## bare MgO(100), reaction Mg* + Al(CH3)3(g) → [1 Al in Mg's place, with 1 CH3 adsorbed]* + Mg(CH3)2(g) at a top Mg atom (originally bonded to 5 O), 1.41 nm² cell
HSE06-D3(BJ)//r2SCAN+rVV10 results
remark: not checked against measurements
ΔE_conv: 1.12 eV

## clean bixbyite In2O3(111), reaction In* + Ga(CH3)3(g) → [1 Ga in In's place]* + In(CH3)3(g) at a top In atom (originally bonded to 5 O), lateral cell area of 1.78 nm²
ωB97M-V//r2SCAN+rVV10 results
remark: not checked against measurements
ΔE_conv: 0.61 eV

## bare α-Al2O3(0001), reaction Al* + TaF5(g) → [1 Ta in Al's place, with 2 F adsorbed]* + AlF3(g) at a top Al atom (originally bonded to 3 O), 1.37 nm² cell
ωB97M-V//r2SCAN+rVV10 results
remark: not checked against measurements
ΔE_conv: -1.64 eV

## bare amorphous HfO2, reaction Hf* + 2 Al(CH3)3(g) → [2 Al in Hf's place, with 2 CH3 adsorbed]* + Hf(CH3)4(g) at a top Hf atom (originally bonded to 5 O), 1.19 nm² cell
HSE06-D3(BJ)//r2SCAN+rVV10 results
remark: not checked against measurements; one patch of a glass that a learned potential made; the new atom lies far from the old one's site
ΔE_conv: -1.28 eV

## Ga2O3(010) (β phase, bare surface), reaction Ga* + 2 Zn(CH3)2(g) → [2 Zn in Ga's place, with 1 CH3 adsorbed]* + Ga(CH3)3(g) at a top Ga atom (originally bonded to 3 O), lateral cell area of 1.37 nm²
HSE06-D3(BJ)//r2SCAN+rVV10 results
remark: not checked against measurements; the surface is metastable, as it has a lower form
ΔE_conv: -2.87 eV

## clean bixbyite Y2O3(111), reaction Y* + BF3(g) → [1 B in Y's place]* + YF3(g) at a top Y atom (originally bonded to 5 O), lateral cell area of 1.94 nm²
r2SCAN+rVV10 results
remark: not checked against measurements
ΔE_conv: 2.57 eV